First-principles data

| formula | space group | case | functional | remark | result |
|---|---|---|---|---|---|
| Ti(CH3NCH2)(N(CH3)2)Cl2 adsorbed on Si-terminated C49-TiSi2(021) (axes a < c < b) | - | - | rev-vdW-DF2 | - | closest Ti(ads)–Si(surf) contact 2.55 Å; minimum Ti(ads)-Ti(surf) bond distance 3.08 Å; closest C(ads)–Si(surf) contact 1.91 Å; closest N(ads)–Ti(surf) contact 2.35 Å; closest N(ads)–Si(surf) contact 1.90 Å; closest Cl(ads)–Si(surf) contact 2.51 Å |
| wurtzite GaN | P63mc | Cd on Ga's site next to S on N's site, charge 0 | DFT-r2SCAN | such values missed their lab check, which had only other elements | Ga 2p core-electron binding energy shift ΔCEBE referenced to defect-free bulk (initial-state model, mean of 3 atoms at a distance of 2.8 Å from the defect centre) 0.46 eV; ΔEB(Ga 2p) w.r.t. perfect bulk (initial-state approx., 1 atom, 3.3 Å from defect center) -0.16 eV; Ga 2p core-electron binding energy shift ΔCEBE referenced to defect-free bulk (initial-state model, mean of 2 atoms at a distance of 3.8 Å from the defect centre) -0.14 eV; Ga 2p core-electron binding energy shift ΔCEBE referenced to defect-free bulk (initial-state model, mean of 2 atoms at a distance of 4.0 Å from the defect centre) -0.15 eV |
| gaseous BH(NH2)2 | - | name: diaminoborane | G0W0@ωB97X-D3(BJ)//ωB97X-D3(BJ) | not checked against measurements | EB of occupied level 8 (numbered from the HOMO, degenerate levels grouped) 26.7 eV; EB of occupied level 9 (numbered from the HOMO, degenerate levels grouped) 27.4 eV |
| polar orthorhombic (Pca21) HfO2 with La on 12.5% of the cation sites and F on 6.25% of the anion sites | - | stress-free, one quasi-random Hf28La4O60F4 cell, single domain, axis 1 the long one and 3 along the polarization as counted from fluorite | DFT-HSE06 | not checked against measurements | elastic modulus C11 302 GPa; elastic modulus C22 359 GPa; elastic modulus C33 369 GPa; elastic modulus C23 131 GPa; elastic modulus C13 99 GPa; elastic modulus C12 120 GPa |
| a-In-Zn-O (cation ratio In:Zn = 2:1) | - | Zn atom (bonded to 4 O; 3.61 Å from the defect) (the higher in coupling of 2 such) at an O vacancy (charge 0; the missing O was bonded to 1 In and 3 Zn; nearest metals Zn at 1.9 Å, In at 2.2 Å, Zn at 2.3 Å, Zn at 2.3 Å and In at 3.3 Å) | HSE06 on r²SCAN geometries | such values missed their lab check; a learned potential made the glass; includes a lasting rearrangement of the glass | ⁶⁷Zn NQCC (C_Q) 17.2 MHz |
| C_O-H complex near the a-HfO2/a-InGaZn4O7 interface | - | 6.2 Å into the amorphous InGaZn4O7 from interface 1 | TASK | one site in one model; shallow levels aren't counted; includes a wider rearrangement of the stack | only stable charge state within the gap of amorphous InGaZn4O7 7 e |
| clean adatom/rest-atom reconstructed Si(111)-(2×2) after uptake of 0.7 HCl/nm² | - | removal of one surface atom as SiCl(g), 1.53 nm² cell | HSE06//r²SCAN+rVV10 | not checked against measurements; a rebuilt layer, which a real surface needn't reach; an upper bound | minimum removal energy over the sites sampled, any ligands coming from the surface 6.21 eV |
| α-Al2O3 | - | Si–Zr complex (Si_Al–Zr_Al), charge 0, atom: O with 1 Si at 1.72 Å and 3 Al at 1.89 to 2.13 Å, 1.7 Å from the defect | HSE06 ΔSCF on r²SCAN geometries | such values missed their lab check | O 1s core-level shift (CLS) referenced to the ideal bulk crystal 0.62 eV |
| tungstenite (WS2) | No. 194 | interstitial H atom (H_i), net spin 1 μB at charge 0 and 0 μB at charge -1 | DFT-r2SCAN | - | mass-weighted atomic displacement between the relaxed 0 and -1 charge states 1.19 amu^½ Å; largest atomic displacement between the 0 and -1 charge states 0.20 Å |
| free-standing TiO2 in the rutile structure (P42/mnm, (110) slab, thickness = 6 cation layers) | - | 2×1 cell, bare, doped with 1 Ce for Ti per 38 Å² cell, dopants in the outermost cation layer | r²SCAN+rVV10 | not checked against measurements | mean change on doping in the bond vectors of cation layer 1, counted from the face near the dopants 0.39 Å; mean change on doping in the bond vectors of cation layer 2, counted from the face near the dopants 0.15 Å; mean change on doping in the bond vectors of cation layer 3, counted from the face near the dopants 0.04 Å; mean change on doping in the bond vectors of cation layer 4, counted from the face near the dopants 0.02 Å; mean change on doping in the bond vectors of cation layer 5, counted from the face near the dopants 0.01 Å; mean change on doping in the bond vectors of cation layer 6, counted from the face near the dopants 0.01 Å |
| AlN | - | Hf–S complex (Hf_Al–S_N), charge +1, spin 1/2, about Cs symmetry, nucleus: Al with 4 N at 1.86 to 1.90 Å, 3.23 Å from the atom with the most spin, mean of 2 alike | DFT-HSE06 | the isotropic part lacks core polarization | aluminum-27 A-tensor principal value closest to zero 3.52 MHz; ²⁷Al principal hyperfine constant Aii (middle in magnitude) 4.12 MHz; largest-magnitude principal value of the ²⁷Al hyperfine tensor 6.33 MHz |
| ordered AlSb0.125As0.875 | No. 216 | S-for-Sb substitution (S_Sb), an ordered alloy | r²SCAN with HSE06 band edges + a hydrogenic model with r²SCAN's band mass | this method missed its lab check | ε(+/0) − Ev 1.62 eV; donor ionization energy (+/0) 0.03 eV |
| dissociation of adsorbed MoO2Br2 into adsorbed MoOBr2 and O on NH-precovered Mo(110) (10.7 NH per nm²) | - | 1.12 nm² cell | r²SCAN+rVV10//rev-vdW-DF2 | the same calculation in rev-vdW-DF2 missed its lab check on clean surfaces' barriers; the layer rearranges into a higher form than its reference, and a lower one may exist; the barrier may be far too high, as the path may not begin at the reactant's lowest pose | reaction barrier measured from the adsorbed reactant 1.13 eV |
| SiO2 on polar-face GaN | - | Ga atom (bonded to 3 N at 1.92 to 1.94 Å and 1 O at 2.01 Å; bonded to the added O; 0.8 Å into the GaN from the interface at the Ga face (0001) of GaN) at a Ga dangling bond (backed by three N) with added OH (charge 0; 0.4 Å into the amorphous SiO2 from the interface at the Ga face (0001) of GaN) in a stack | r²SCAN ΔSCF on HSE06 geometries | atoms' shifts narrowly missed their lab check; one small model of the interface | Ga 2p binding energy shift referenced to the average in the interior of defect-free GaN 0.46 eV |
| Ni3Si | Pm-3m | Os migration by the vacancy mechanism, on Ni's site, paired with a vacancy of Ni | PBEsol on r²SCAN geometries | not checked against measurements | Eb(solute–vacancy), with Eb > 0 for attraction 0.19 eV |
| V_Si(H)_2 complex in the near-interface region of HfSiO4 on Si(001) | - | 3.1 Å into the Si from interface 1, the upper (001) face of Si against HfSiO4 | DFT-HSE06 | one site in one model; this method missed its lab check | Fermi contact coupling of 29Si at the atom carrying the most spin, charge state +1 -87.9 MHz |
| wet-etch reaction in which aqueous OH⁻ breaks the Ge-Ge bond of germanium modeled as a GeH2(GeH3)-GeH3 cluster | - | 2 further explicit waters, etchant at 1 mol/L, direct path with no adduct | ωB97M-V/C-PCM//B3LYP-D4 | this method missed its lab check; no saddle was found, so a constrained structure stands in for it | ΔG‡ relative to separated reactants at 25 °C (TS1: Ge–O forming, Ge–Ge breaking, H transfer) 70.6 kJ/mol |
| reaction Si3H8* + F* → SiH3SiH2SiH2* + HF* on Si-terminated IrSi(011) (axes b < a < c) precovered with 5.1 F per nm² | - | 1.57 nm² cell | RPBE//rev-vdW-DF2 | an adsorbed state may be short-lived; it may split as it lands; the surface itself rearranges; the layer rearranges into a higher form than its reference, and a lower one may exist; the barrier may be too high, as the path starts above the reactants' lowest state; only an estimate, as no saddle converged; further bonds break past the saddle | activation energy relative to the separately adsorbed reactants 1.42 eV |
| a-In–Ga–Zn–O with cation ratio In:Ga:Zn = 1:4:1 | - | In atom (with a share of the trapped electrons; neighbours O at 2.16, 2.16 and 2.17 Å; nearest metal Zn at 2.63 Å; 4.05 Å from the defect) at an O vacancy holding one H (charge -1; as H on metal; the missing O was bonded to 1 In, 1 Ga and 1 Zn; nearest metals Ga at 1.7 Å, In at 2.0 Å, Zn at 2.2 Å, Ga at 3.2 Å and Ga at 3.7 Å) | HSE06 ΔSCF on r²SCAN geometries | not checked against measurements; a learned potential made the glass; metals trap two of the electrons, and in HSE06 such forms are almost never as stable as charge +1; without the cell's charged background, about 0.2 eV higher per unit of positive charge | ΔEB(In 3d) with respect to the pristine-film In average -0.80 eV |
| a-La2Si2O7 | - | reaction Si-O + CH3OH → Si-OCH3 + H-O of one molecule with one Si-O bond, lowest found in a search over such bonds | rev-vdW-DF2 on r²SCAN+rVV10 geometries | barely checked against measurements; a learned potential made the glass; probably about 0.2 eV too low, to judge by coupled cluster on molecules; the search is unsure in glasses with a metal; the molecule may have easier ways to react | saddle-point energy (isolated molecule + pristine glass taken as zero) 0.08 eV |
| dissociation of adsorbed Si2Cl6 into 2 SiCl3* on Co/Si-terminated CoSi(100) precovered with 3.4 CO nm⁻² | - | 1.17 nm² cell | harmonic transition-state theory on rev-vdW-DF2 | this method missed its lab check on clean surfaces' barriers; only an estimate, as no saddle converged; may be too fast, as any rise to the separated fragments isn't counted | log10 of the forward rate coefficient in s⁻¹ at 200 °C 3.9; log10 of the forward rate coefficient in s⁻¹ at 300 °C 5.4; log10 of the forward rate coefficient in s⁻¹ at 400 °C 6.5 |
| Ge–Si bond cleavage in GeH2(SiH3)-SiH3 (a cluster model of SiGe) by OH⁻ in aqueous solution | - | 6 further explicit waters, etchant at 1 mol/L, direct path with no adduct | r²SCAN-D4/SMD//B3LYP-D4 | this method missed its lab check | Gibbs free energy of the reactant complex relative to the separated reactants at 25 °C 31.6 kJ/mol; Gibbs free energy of the intermediate (bond cleaved, new group on the central atom) relative to the separated reactants at 25 °C 108.8 kJ/mol; relative free energy of the second transition structure (H transfer) at 25 °C, with the sum of the isolated reactants set to zero 110.5 kJ/mol; Gibbs free energy of the product complex relative to the separated reactants at 25 °C 21.7 kJ/mol |
| As-substituted 2H-MoTe2 (P63/mmc, 1% of Te replaced, N_As = 2.6×10²⁰ cm⁻³) | - | bulk layered crystal, periodic array of neutral dopants, at the undoped r2SCAN+rVV10 lattice, no spin-orbit coupling | r²SCAN on r²SCAN+rVV10 geometries | the same calculation in HSE06 missed its lab check | theoretical band gap change of the undoped host at the same hole concentration in a jellium background 0.003 eV |
| HfSiO4 | I41/amd | F on O's site next to interstitial H, charge -1, spin 1/2, about C1 symmetry, nucleus: H with 1 Si at 1.47 Å, part of the defect, 2.63 Å from the atom with the most spin | DD-PBE0 on HSE06 geometries | this charge is never the stable one | isotropic hyperfine constant a of the ¹H nucleus -15.3 MHz; T(¹H) (A∥ = A_iso + 2T) 8.11 MHz; atomic spin population (Voronoi partitioning) 0.077 electrons |